First-principles data

- 15R-silicon carbide, at 20 GPa: HSE06 hybrid DFT computed min. direct gap 4.313 eV [expt.: SiC (cubic, F-43m) at ambient pressure: smallest direct gap = 6.0 eV (300 K)]
- Ni5Fe4 (space group I4/mmm, tetragonal): v2-sregTM magnetization M 1.61 Bohr magnetons per atom
- Pb3Sn2Se4Te (space group R3m): r2SCAN meta-GGA (remark: doubtful: the cell's symmetry or starting geometry may have kept it from a lower structure; without LO-TO splitting) highest phonon wavenumber at q = 0 (without LO–TO splitting) 152 cm-1
- Ba3As2P (space group P-62m): r2SCAN meta-GGA unit-cell parameter a 8.653 Å, c-axis lattice parameter 6.540 Å, mass density 4.643 g/cc, average nearest-neighbor distance 2.862 Å
- Al3Cr (space group I4/mmm, tetragonal): PET-OMat-S (machine-learned potential) (remark: not the ground state) average volume per atom 14.5 Å³/atom
- ZnNb5 (space group P-62m, hexagonal), on the lattice of Zr5Zn: r2SCAN meta-GGA ρλ along the c-axis 10.92 10⁻¹⁶ Ω m²
- Li6S2Se (space group I4/mmm, tetragonal), -0.75% biaxial strain in the (001) plane: HSE06 hybrid DFT computed Eg 4.05 eV
- Fr3HBrCl (space group C2/m): PBE0+SOC formation energy referenced to the P-3m1 phases of Fr3HCl2 and Fr3HBr2 2.654 meV per atom
- monoclinic Cu2SiS3 (space group Cc, monoclinic): PBEsol+D3(BJ) average volume per atom 16.8 Å³/atom
- Ti4InO2S (space group P-6m2): DFT (PBEsol) (remark: without LO-TO splitting) highest phonon wavenumber at q = 0 (without LO–TO splitting) 493 cm-1
- Al3AgAs2Te2 (space group P-4m2, tetragonal), +1.6% biaxial strain in the (100) plane, other dimensions held: HSE06 hybrid DFT computed min. direct gap 1.551 eV
- AgCaSbO4 (space group I-4, tetragonal): vdW-DF-cx (remark: doubtful: it relaxed to a cell whose proportions differ from the given one's by over 8%) electron band mass 0.46 m₀